DFT results

| crystal | space group | case | method | remark | result |
|---|---|---|---|---|---|
| ZrNb2Cd | P42/mmc | - | HISS | - | density of states within about 0.4 eV of the Fermi energy 0.843 states/eV per atom |
| Cs2Al2BiAsH2 | P3m1 | 1 + 1 superlattice | LDA | - | Hill-averaged shear modulus G$_{H}$ 19.60 GPa; Young's modulus E in the Hill approximation 49.16 GPa; C$_{11}$ 74.32 GPa; C$_{12}$ 22.98 GPa; C$_{13}$ 18.65 GPa; C$_{33}$ 42.56 GPa |
| Ti2Pt2CuPdAu2 | P-4m2 | 2 + 2 superlattice | EAM (force field) | - | cell volume per atom 16 A^3/atom |
| SiGeS$_{4}$ | P$\bar{3}$m1 | 1 + 1 superlattice | PET-OMAD-S+D3(BJ) (machine-learned potential) | - | cell volume per atom 18 A^3/atom |
| Y2Si3Ge3 | C2/m | 2 + 2 superlattice | PBEsol | - | heat of formation -0.5 eV atom⁻¹ |
| AIS | R3m | - | HSE06 | doubtful: it includes the strain energy of another functional's geometry | heat of formation -0.4 eV atom⁻¹ |
| TiGaRuIr | R$\bar{3}$m | 4 + 4 superlattice | PBEsol | - | cell volume per atom 14 A^3/atom |
| CrFePt2 | No. 25 | - | BEEF-vdW | not the ground state; doubtful: it includes the strain energy of another functional's geometry | heat of formation -0.1 eV atom⁻¹ |
| HfZrTiN | Cm | 2 + 2 superlattice | r2SCAN | - | density of states within about 0.4 eV of the Fermi energy 0.654 states/eV per atom |
| SnGeO$_{4}$ | Cmmm | - | MACE-MPA-0 (machine-learned potential) | - | heat of formation -1.8 eV atom⁻¹ |
| CoPd$_{2}$InSb | P$\bar{6}$m2 | - | PBEsol | doubtful | magnetic moment 0.0 Bohr magnetons per atom |
| Te2Se | - | sheet, two layers, turned 180°, Te over Te | rVV10 | - | interlayer binding energy E$_{b}$ of the two sheets 0.414 J/m2 |
| CuAuAgIn | P21/m | 2 + 2 superlattice | PBEsol | - | average distance between Au and its 12 nearest neighbours 2.891 Å; average distance between Cu and its 12 nearest neighbours 2.817 Å |
| IrRhCo8 | P21/m | 2 + 2 superlattice | PET-OMat-S (machine-learned potential) | - | heat of formation 0.0 eV atom⁻¹ |
| Pt3PdCoNiSi6 | Pm | - | PBEsol | - | heat of formation -0.6 eV atom⁻¹ |
| NiPtAuZn | P4/mmm | 2 + 2 superlattice | r2SCAN | - | cell volume per atom 14 A^3/atom |
| Ir$_{4}$In$_{3}$Pb$_{3}$ | P2/m | 1 + 1 superlattice | LAK | - | density of states within about 0.4 eV of the Fermi energy 0.404 states/eV per atom |
| SrIrO$_{3}$ | Cmcm | - | r2SCAN | - | density ρ 8.852 g/cc; mean nearest-neighbour distance 2.112 Å; lattice parameter a 3.233 Å; b-axis length 10.16 Å; c 7.489 Å; average distance between Sr and its 8 nearest neighbours 2.560 Å |
| Hg$_{4}$SrBi$_{2}$ | R$\bar{3}$m | - | HSE06 | - | density of states within about 0.4 eV of the Fermi energy 0.286 states/eV per atom |
| vanadium ditelluride | P$\bar{3}$m1 | - | RPA@PBEsol | doubtful: it includes the strain energy of another functional's geometry | heat of formation -0.4 eV atom⁻¹ |
| Sr$_{4}$BiSbBr$_{2}$ | P2/m | 1 + 1 superlattice | HSE06 | - | heat of formation -1.6 eV atom⁻¹ |
| Sr2AgHgBi2 | P3m1 | 1 + 1 superlattice | PBEsol | - | density ρ 8.397 g/cc; mean nearest-neighbour distance 3.081 Å; lattice parameter a 5.009 Å; average distance between Ag and its 3 nearest neighbours 2.914 Å; average distance between Hg and its 3 nearest neighbours 3.006 Å |
| GeSeS | Pc | 1 + 1 superlattice | vdW-DF-cx | - | electron band mass 0.78 m_0 |
| ScInN$_{2}$ | Pmm2 | 3 + 3 superlattice | r2SCAN | - | electron band mass 0.27 m_0 |
| BaSrMgZnSi$_{2}$ | Pm | 2 + 2 superlattice | HSE06 | - | calculated band-gap energy 0.0 eV |
| BaSbO$_{3}$ | C2/m | - | r2SCAN | - | heat of formation -2.3 eV atom⁻¹ |
| Ni$_{8}$N | Fm$\bar{3}$m | - | r2SCAN | - | magnetic moment 0.4 Bohr magnetons per atom |
| PdPtTe$_{2}$ | P$\bar{3}$m1 | 1 + 1 superlattice | SCAN | - | heat of formation -0.4 eV atom⁻¹ |
| FeCo$_{4}$ | I4/m | - | PBEsol | - | density ρ 9.179 g/cc; mean nearest-neighbour distance 2.434 Å; lattice parameter a 5.507 Å; c 3.479 Å; average distance between Co and its 12 nearest neighbours 2.460 Å |
| AgIn$_{3}$Sb$_{2}$Se$_{2}$ | P$\bar{4}$m2 | - | PET-OMAD-S (machine-learned potential) | - | heat of formation -0.2 eV atom⁻¹ |
| Mg$_{4}$Co$_{2}$Zn$_{3}$Cd$_{3}$ | R$\bar{3}$m | 1 + 1 superlattice | BLYP | - | magnetic moment 0.1 Bohr magnetons per atom |
| Cu$_{2}$InGaO$_{4}$ | R$\bar{3}$m | 2 + 2 superlattice | PBEsol | - | cell volume per atom 12 A^3/atom |